Computed values

| Formula | Space group | Method | Cohesive energy [eV/atom] |
|---|---|---|---|
| TeAsBr | P3m1 | AFQMC | 2.485 |
| Ag3H2F | I4/mmm, #139 | AFQMC | 2.411 |
| Si3CN4 | Pm, #6 | AFQMC | 5.602 |
| sodium tetrafluorobromate(III) | I-4, #82 | AFQMC | 2.490 |